Calculated properties

α-KrF2 [I4/mmm, tetragonal], at 0.5 GPa
functional: rev-vdW-DF2
mean electron effective mass: 1.03 m_e